Task: estimate the r²SCAN+rVV10 result for BiCuTe2 [#62].
Answer: mean electron mass 0.34 electron masses

Task: estimate the r²SCAN+rVV10 result for CsMgAsCl6 [P312].
Answer: mean electron mass 2.50 electron masses

Task: estimate the r2SCAN meta-GGA result for ordered Mg0.5Cd0.5In2S4 [#160].
Answer: mean electron mass 0.16 electron masses

Task: estimate the r2SCAN meta-GGA result for TmPaN2Se [#107].
Answer: mean electron mass 1.60 electron masses

Q: What does r2SCAN meta-GGA give for Sr2La3NpN6 [#12]?
A: The mean electron mass is 0.65 electron masses.

Task: estimate the r2SCAN meta-GGA result for Li2CdP4O12 [Pnma].
Answer: mean electron mass 0.60 electron masses

Task: estimate the r²SCAN+rVV10 result for K3LaU2Te6 [#12].
Answer: mean electron mass 0.53 electron masses

Q: What does r²SCAN+rVV10 give for RaMnS2 [#63]?
A: The mean electron mass is 0.73 electron masses.

Task: estimate the r²SCAN+rVV10 result for C8H5FO4 [#11].
Answer: mean electron mass 3.00 electron masses

Q: What does r2SCAN meta-GGA give for Li3NbO4 [#12]?
A: The mean electron mass is 1.30 electron masses.

Task: estimate the r2SCAN meta-GGA result for BaMoO4 [C2/m].
Answer: mean electron mass 12.00 electron masses

Task: estimate the r2SCAN meta-GGA result for Ca3Fe3N5 [P-1].
Answer: mean electron mass 2.70 electron masses

Task: estimate the r²SCAN+U+rVV10 result for NaHgMnCl6 [C2/c].
Answer: mean electron mass 36.00 electron masses

Task: estimate the r2SCAN meta-GGA result for SrO2 [Immm].
Answer: mean electron mass 0.69 electron masses

Task: estimate the r²SCAN+U result for AgNiF4 [#14].
Answer: mean electron mass 4.10 electron masses

Task: estimate the r2SCAN meta-GGA result for Sc3AlO6 [#148].
Answer: mean electron mass 3.40 electron masses